{"formula": "hcp Au", "sg": "P63/mmc", "case": "started as hcp", "xc": "AM05", "calculated band gap [eV]": 0.0, "experiment": "Au (phase not stated): band gap = 0 eV (a metal, no gap)"}
{"formula": "TiV2CN2", "sg": "P3m1, #156", "xc": "DFT (PBEsol)", "transverse speed of sound in a polycrystal [km/s]": 5.654, "elastic Debye temperature [K]": 898.9}
{"formula": "MnCrB2", "sg": "Amm2, #38", "xc": "r²SCAN+SOC", "magnetic moment [μB per atom]": 0.7}
{"formula": "YNiB2", "sg": "Amm2", "case": "at 4 GPa", "xc": "DFT (PBEsol)", "density of states within about 0.2 eV of the Fermi level [states/eV per atom]": 0.677, "mean Fermi velocity [10⁵ m/s]": 2.595}
{"formula": "CaMgGe", "sg": "P63/mmc", "xc": "DFT-LDA", "calculated band gap [eV]": 0.0}
{"formula": "Ga4Al2P3As3", "sg": "P-4m2, #115", "case": "uniaxially strained by +3% along [100]", "xc": "DFT (r2SCAN)", "lowest optical phonon at the zone centre (negative if imaginary) [cm⁻¹]": 62.00, "mean electronic relative permittivity": 9.551, "long-wavelength refractive index (mean over directions)": 3.091}
{"formula": "Ga5P4Bi", "sg": "R3m, #160", "xc": "SevenNet-0 (machine-learned potential)", "remark": "without LO-TO splitting", "highest zone-center phonon [cm⁻¹]": 325}
{"formula": "Al4P2AsSb", "sg": "P-42m, #111", "xc": "DFT-LDA", "volume [Å³ per atom]": 23}